First-principles data

InCuF2Cl2 (P4mm) by PBE+D3(BJ) → V/N 17 Å³ per atom